DFT results

Task: estimate the r²SCAN result for Eu2CuAu3Sn4 [C222] (on the lattice of Eu2CuAu3Ge4).
Answer: density of states N(E) averaged over approximately EF ± 0.2 eV 0.627 states/eV per atom, spin polarization around the Fermi energy 53.94 % and largest atomic spin magnetic moment 6.458 μB

Task: estimate the WC result for Ba2NbO4 [I4/mmm].
Answer: density of states N(E) averaged over approximately EF ± 0.2 eV 0.380 states/eV per atom

Q: What does rMS-RPBEl give for B2Sc3N4P [I-4m2] (on the lattice of B2Al3N4P)?
A: The density of states N(E) averaged over approximately EF ± 0.2 eV is 0.038 states/eV per atom.

Task: estimate the PBEsol result for Ni3In2Te2 [C2/m].
Answer: density of states N(E) averaged over approximately EF ± 0.2 eV 0.471 states/eV per atom

Experimentally, unstrained CrS (monoclinic, C2/c) has an ordered moment of 3.4 μB (for Cr, neutron diffraction).
Q: What does LDA give for chromous sulfide [P63/mmc] (on the lattice of CrSe)?
A: The density of states N(E) averaged over approximately EF ± 0.2 eV is 0.879 states/eV per atom, the spin polarization around the Fermi energy is 17.55 %, the largest atomic spin magnetic moment is 2.637 μB, the MCA energy (positive for easy-axis anisotropy) is -0.126 meV/atom, the volumetric magnetocrystalline anisotropy Kmc (positive for easy axis, negative for easy plane) is -1.301 MJ/m³ and the μ_orb of the most magnetic element is -0.026 μB.

Measurements on unstrained CoFe (Pm-3m) find an ordered moment of 2.8 μB (for Fe, ordered alloy, approximate, neutron diffraction and magnetization).
Task: estimate the LDA+SOC result for B2 CoFe [Pm-3m] (+1.5% biaxial strain in the (110) plane).
Answer: density of states N(E) averaged over approximately EF ± 0.2 eV 0.999 states/eV per atom, largest atomic spin magnetic moment 2.621 μB and magnitude of the largest atomic orbital magnetic moment 0.068 μB

Task: estimate the PBEsol result for PtZn2Al [P63/mmc].
Answer: density of states N(E) averaged over approximately EF ± 0.2 eV 0.222 states/eV per atom

Q: What does r²SCAN give for Gd2BiO2 [I4/mmm]?
A: The density of states N(E) averaged over approximately EF ± 0.2 eV is 0.127 states/eV per atom, the spin polarization around the Fermi energy is -3.21 % and the largest atomic spin magnetic moment is 6.914 μB.